a junction of two bcc W(110) electrodes separated by B at 12.3 atoms per nm² (bottom-up layer sequence, 0° between close-packed rows) was studied in r²SCAN + Landauer transport (remark: this method missed its lab check on sharp joins of pure metals; an idealized interface), where its specific resistance equals 1.16 fΩ m², its mean electron reflection probability equals 48.1 % and its Landauer conductance per area equals 0.4157 ×10¹⁵ S/m².
Within r²SCAN+rVV10//rev-vdW-DF2, an adlayer of Cp on Ru(10-15) (A = 1.69 nm²) (remark: not checked against measurements) is found to have a mean formation energy per adsorbate (4.1 per nm², against CH4(g) and H2(g)) of 4.92 eV.
Within r²SCAN, ZrO2 (polar orthorhombic, No. 29) doped with Gd and Nb on 12.5% and 12.5% of the cation sites respectively (σ = 0, single SQS configuration, Zr24Gd4Nb4O64) (remark: not checked against measurements) is found to have a mean optical permittivity of 5.10.
Within HSE06 on r²SCAN geometries, an In atom (neighbours O at 2.09, 2.14, 2.15 and 2.23 Å; nearest metal In at 3.17 Å; 1.87 Å from the defect) with the most spin in its sphere at an O vacancy (charge +1; the missing O was bonded to 3 In; nearest metals In at 1.9 Å, In at 2.0 Å, In at 2.9 Å, In at 3.6 Å and In at 3.7 Å) in amorphous In2O3 (remark: a learned potential made the glass; it may ionize in a larger cell; this form is never the stable one in HSE06) is found to have a net s spin on the atom (in its PAW sphere) of 0.086 electrons, a net p spin on the atom (in its PAW sphere) of 0.049 electrons and a net d spin on the atom (in its PAW sphere) of 0.007 electrons.